Simulation summary

* monoclinic Rb3GdI6 [No. 5]: r2SCAN+rVV10 E_form -1.64 eV per atom
* tetragonal Co8Pt [No. 139]: DFT (r2SCAN) E_form -0.02 eV per atom
* trigonal ordered Hf0.5Ti1.5N [No. 164]: DFT (r2SCAN) E_form -1.40 eV per atom
* K2Hg(BrO3)2(NO3)2 [Pnnm]: DFT (r2SCAN) E_form -0.52 eV per atom
* KPaTe2 [R-3m]: r2SCAN+rVV10 E_form -1.15 eV per atom
* monoclinic BaPbBe2F8 [No. 12]: DFT (r2SCAN) E_form -3.44 eV per atom
* monoclinic C14H14CdN4S2 [No. 14]: r2SCAN+rVV10 E_form -0.05 eV per atom
* hexagonal Y4ZnC2Bi [No. 187]: DFT (r2SCAN) E_form -0.53 eV per atom
* Cu3MgO4 [Pmm2]: DFT (r2SCAN) E_form -1.26 eV per atom
* orthorhombic CaRu2B6 [No. 71]: DFT (r2SCAN) E_form -0.35 eV per atom
* hexagonal CaPdZn [No. 189]: DFT (r2SCAN) E_form -0.61 eV per atom
* rhombohedral K4U3HfS8 [No. 166]: r2SCAN+rVV10 E_form -1.74 eV per atom